{"formula": "orthorhombic LaAg4", "sg": "Cmcm", "xc": "HSE06", "theoretical VBM–CBM gap [eV]": 0.00}
{"formula": "c-boron phosphide(110)", "case": "thickness t = 9.6 Å", "xc": "HSE06", "theoretical VBM–CBM gap [eV]": 1.28, "observed": "bulk BP (F-43m): band gap 2.0 eV (298 K)"}
{"formula": "tetragonal Cs2NiCl5", "sg": "I4mm", "xc": "LDA", "remark": "doubtful: the k-points may have missed a band edge, or a crossing of bands", "theoretical VBM–CBM gap [eV]": 0.54}
{"formula": "orthorhombic CaMg5Pt6(010)", "sg": "Cmmm", "case": "thickness t = 12.7 Å", "xc": "GGA-PBEsol", "theoretical VBM–CBM gap [eV]": 0.00}